Computed values

Crystal	Case	Method	Remark	Result
gas-phase reaction Al(CH3CH(CH2)CH3)3 → AlH(CH3CH(CH2)CH3)2 + CH3C(CH2)CH3	-	PBE0-D3(BJ)	-	magnitude of the transition state's imaginary frequency 594 cm-1; C-H distance in the transition state (breaking bond) 1.757 Å; Al-C distance in the transition state (breaking bond) 2.116 Å; Al-H distance in the transition state (forming bond) 1.666 Å
gas-phase reaction GaMe2(nBu) → GaHMe2 + C4H8	C4H8: 1-butene	PBE0-D3(BJ)	-	magnitude of the transition state's imaginary frequency 680 cm-1; C-H distance in the transition state (breaking bond) 1.721 Å; Ga-C distance in the transition state (breaking bond) 2.153 Å; Ga-H distance in the transition state (forming bond) 1.668 Å
gas-phase reaction SiHCl3 + H2O → SiCl3(OH) + H2	-	PBE0-D3(BJ)	-	magnitude of the transition state's imaginary frequency 1361 cm-1; O-H distance in the transition state (breaking bond) 1.142 Å; Si-H distance in the transition state (breaking bond) 1.677 Å; H-H distance in the transition state (forming bond) 1.120 Å; Si-O distance in the transition state (forming bond) 1.796 Å
gas-phase reaction GeCl4 + H2S → GeCl3(SH) + HCl	-	PBE0-D3(BJ)	-	magnitude of the transition state's imaginary frequency 418 cm-1; S-H distance in the transition state (breaking bond) 1.483 Å; Ge-Cl distance in the transition state (breaking bond) 2.533 Å; Cl-H distance in the transition state (forming bond) 1.739 Å; Ge-S distance in the transition state (forming bond) 2.384 Å
the gas-phase reaction SnMe4 + H2S → SnMe3(SH) + CH4	-	PBE0-D3(BJ)	-	magnitude of the transition state's imaginary frequency 1174 cm-1; S-H distance in the transition state (breaking bond) 1.757 Å; Sn-C distance in the transition state (breaking bond) 2.407 Å; C-H distance in the transition state (forming bond) 1.355 Å; Sn-S distance in the transition state (forming bond) 2.978 Å
gas-phase reaction AsH2Cl → AsH + HCl	-	PBE0-D3(BJ)	-	magnitude of the transition state's imaginary frequency 544 cm-1; As-H distance in the transition state (breaking bond) 1.881 Å; As-Cl distance in the transition state (breaking bond) 2.747 Å; Cl-H distance in the transition state (forming bond) 1.414 Å
the gas-phase reaction PH2(NiPr2) → PH + HNiPr2	-	PBE0-D3(BJ)	-	magnitude of the transition state's imaginary frequency 1528 cm-1; P-H distance in the transition state (breaking bond) 1.567 Å; P-N distance in the transition state (breaking bond) 1.898 Å; N-H distance in the transition state (forming bond) 1.322 Å
gas-phase reaction Te(NiPr2)2 → TeH(NiPr2) + iPrN=CMe2	-	PBE0-D3(BJ)	-	magnitude of the transition state's imaginary frequency 206 cm-1; C-H distance in the transition state (breaking bond) 1.306 Å; Te-N distance in the transition state (breaking bond) 2.659 Å; Te-H distance in the transition state (forming bond) 1.964 Å
gas-phase reaction Ti(C5Me5)(OMe)3 + H2 → TiH(OMe)3 + C5Me5H	-	PBE0-D3(BJ)	-	magnitude of the transition state's imaginary frequency 131 cm-1; H-H distance in the transition state (breaking bond) 1.597 Å; Ti-C distance in the transition state (breaking bond) 2.549 Å; C-H distance in the transition state (forming bond) 1.178 Å; Ti-H distance in the transition state (forming bond) 1.755 Å
the gas-phase reaction Al(OEt)3 → Al(OH)(OEt)2 + C2H4	-	PBE0-D3(BJ)	-	magnitude of the transition state's imaginary frequency 1944 cm-1; C-H distance in the transition state (breaking bond) 1.401 Å; O-C distance in the transition state (breaking bond) 1.874 Å; O-H distance in the transition state (forming bond) 1.252 Å
gas-phase reaction Te(iPr)2 + NH3 → Te(iPr)(NH2) + C3H8	-	PBE0-D3(BJ)	-	magnitude of the transition state's imaginary frequency 1387 cm-1; N-H distance in the transition state (breaking bond) 1.184 Å; Te-C distance in the transition state (breaking bond) 2.744 Å; C-H distance in the transition state (forming bond) 1.565 Å; Te-N distance in the transition state (forming bond) 2.164 Å
gas-phase reaction TeH(vinyl) → Te + C2H4	-	PBE0-D3(BJ)	-	magnitude of the transition state's imaginary frequency 705 cm-1; Te-H distance in the transition state (breaking bond) 1.785 Å; Te-C distance in the transition state (breaking bond) 2.200 Å; C-H distance in the transition state (forming bond) 1.365 Å
gas-phase reaction AlH2(CH3) → AlH + CH4	-	PBE0-D3(BJ)	-	magnitude of the transition state's imaginary frequency 1316 cm-1; Al-C distance in the transition state (breaking bond) 2.245 Å; Al-H distance in the transition state (breaking bond) 1.576 Å; C-H distance in the transition state (forming bond) 1.718 Å
gas-phase reaction SiH3(OEt) → SiH2 + EtOH	-	PBE0-D3(BJ)	-	magnitude of the transition state's imaginary frequency 1529 cm-1; Si-H distance in the transition state (breaking bond) 1.624 Å; Si-O distance in the transition state (breaking bond) 1.867 Å; O-H distance in the transition state (forming bond) 1.261 Å
gas-phase reaction GeCl3(NHMe) → GeHCl3 + HN=CH2	-	PBE0-D3(BJ)	-	magnitude of the transition state's imaginary frequency 800 cm-1; C-H distance in the transition state (breaking bond) 1.839 Å; Ge-N distance in the transition state (breaking bond) 1.951 Å; Ge-H distance in the transition state (forming bond) 1.693 Å
the gas-phase reaction Ta(NMe2)5 + H2O → Ta(NMe2)4(OH) + HNMe2	-	PBE0-D3(BJ)	-	magnitude of the transition state's imaginary frequency 320 cm-1; O-H distance in the transition state (breaking bond) 1.079 Å; Ta-N distance in the transition state (breaking bond) 2.223 Å; N-H distance in the transition state (forming bond) 1.501 Å; Ta-O distance in the transition state (forming bond) 2.332 Å
gas-phase reaction SiH3(NSi2H6) → SiH(NSi2H6) + H2	NSi2H6: disilylamido	PBE0-D3(BJ)	-	magnitude of the transition state's imaginary frequency 1190 cm-1; shortest Si-H distance in the transition state (breaking bond) 1.522 Å; longest Si-H distance in the transition state (breaking bond) 1.672 Å; H-H distance in the transition state (forming bond) 1.165 Å
the gas-phase reaction BiH2Et → BiH + C2H6	-	PBE0-D3(BJ)	a structure keeps a stray imaginary mode	magnitude of the transition state's imaginary frequency 1231 cm-1; Bi-H distance in the transition state (breaking bond) 1.818 Å; Bi-C distance in the transition state (breaking bond) 2.561 Å; C-H distance in the transition state (forming bond) 1.537 Å
gas-phase reaction AlH2(OiPr) → AlH + iPrOH	-	PBE0-D3(BJ)	-	magnitude of the transition state's imaginary frequency 1511 cm-1; Al-H distance in the transition state (breaking bond) 1.723 Å; Al-O distance in the transition state (breaking bond) 1.832 Å; O-H distance in the transition state (forming bond) 1.307 Å
gas-phase reaction La(OMe)3 + NH3 → La(NH2)(OMe)2 + MeOH	-	ωB97M-V	-	magnitude of the transition state's imaginary frequency 390 cm-1; N-H distance in the transition state (breaking bond) 1.477 Å; La-O distance in the transition state (breaking bond) 2.488 Å; O-H distance in the transition state (forming bond) 1.101 Å; La-N distance in the transition state (forming bond) 2.495 Å
the gas-phase reaction Al(EtCp)Cl2 → Al(CH3)Cl2 + cyclo[C(CH2)CHCHCHCH]	-	PBE0-D3(BJ)	a bond opens before this saddle, over an unknown barrier	magnitude of the transition state's imaginary frequency 375 cm-1; C-C distance in the transition state (breaking bond) 2.203 Å; Al-C distance in the transition state (breaking bond) 2.215 Å; Al-C distance in the transition state (forming bond) 2.099 Å
gas-phase reaction RhF3 + SiH4 → RhHF2 + SiH3F	-	ωB97M-V	-	magnitude of the transition state's imaginary frequency 171 cm-1; Si-H distance in the transition state (breaking bond) 1.707 Å; Rh-F distance in the transition state (breaking bond) 1.974 Å; Rh-H distance in the transition state (forming bond) 1.679 Å; F-Si distance in the transition state (forming bond) 1.934 Å
gas-phase reaction Te(NHMe)2 → TeH(NHMe) + HN=CH2	-	PBE0-D3(BJ)	-	magnitude of the transition state's imaginary frequency 721 cm-1; C-H distance in the transition state (breaking bond) 1.376 Å; Te-N distance in the transition state (breaking bond) 2.571 Å; Te-H distance in the transition state (forming bond) 1.921 Å
gas-phase reaction Sn(OtBu)4 + HF → SnF(OtBu)3 + tBuOH	-	PBE0-D3(BJ)	-	magnitude of the transition state's imaginary frequency 334 cm-1; F-H distance in the transition state (breaking bond) 1.125 Å; Sn-O distance in the transition state (breaking bond) 2.060 Å; O-H distance in the transition state (forming bond) 1.211 Å; Sn-F distance in the transition state (forming bond) 2.377 Å
gas-phase reaction Lu(NEt2)3 → LuH(NEt2)2 + EtN=CHMe	-	PBE0-D3(BJ)	-	magnitude of the transition state's imaginary frequency 282 cm-1; C-H distance in the transition state (breaking bond) 2.117 Å; Lu-N distance in the transition state (breaking bond) 2.315 Å; Lu-H distance in the transition state (forming bond) 2.040 Å
the gas-phase reaction GaH2(NCO) → GaH + HNCO	-	PBE0-D3(BJ)	-	magnitude of the transition state's imaginary frequency 1296 cm-1; Ga-H distance in the transition state (breaking bond) 1.627 Å; Ga-N distance in the transition state (breaking bond) 2.166 Å; N-H distance in the transition state (forming bond) 1.429 Å
the gas-phase reaction Zr(NMe2)(OMe)3 → ZrH(OMe)3 + MeN=CH2	-	PBE0-D3(BJ)	-	magnitude of the transition state's imaginary frequency 184 cm-1; C-H distance in the transition state (breaking bond) 1.975 Å; Zr-N distance in the transition state (breaking bond) 2.436 Å; Zr-H distance in the transition state (forming bond) 1.947 Å
the gas-phase reaction SiBr3N(CH3)2 → CH3NCH2 + SiHBr3	-	PBE0-D3(BJ)	-	magnitude of the transition state's imaginary frequency 829 cm-1; C-H distance in the transition state (breaking bond) 1.824 Å; Si-N distance in the transition state (breaking bond) 1.812 Å; Si-H distance in the transition state (forming bond) 1.626 Å
the gas-phase reaction SiH3(NCO) → SiH2 + HNCO	-	PBE0-D3(BJ)	-	magnitude of the transition state's imaginary frequency 1146 cm-1; Si-H distance in the transition state (breaking bond) 1.688 Å; Si-N distance in the transition state (breaking bond) 1.986 Å; N-H distance in the transition state (forming bond) 1.222 Å
gas-phase reaction HfCp2Me2 + HF → HfCpMe2F + CpH	-	PBE0-D3(BJ)	-	magnitude of the transition state's imaginary frequency 610 cm-1; F-H distance in the transition state (breaking bond) 1.132 Å; Hf-C distance in the transition state (breaking bond) 3.689 Å; C-H distance in the transition state (forming bond) 1.439 Å; Hf-F distance in the transition state (forming bond) 2.147 Å
gas-phase reaction GeH3(OtBu) → GeH3(OH) + Me2C=CH2	-	PBE0-D3(BJ)	-	magnitude of the transition state's imaginary frequency 1556 cm-1; C-H distance in the transition state (breaking bond) 1.291 Å; O-C distance in the transition state (breaking bond) 2.076 Å; O-H distance in the transition state (forming bond) 1.345 Å
gas-phase reaction GaMe3 + H2O → GaMe2(OH) + CH4	-	PBE0-D3(BJ)	-	magnitude of the transition state's imaginary frequency 1320 cm-1; O-H distance in the transition state (breaking bond) 1.229 Å; Ga-C distance in the transition state (breaking bond) 2.220 Å; C-H distance in the transition state (forming bond) 1.426 Å; Ga-O distance in the transition state (forming bond) 2.008 Å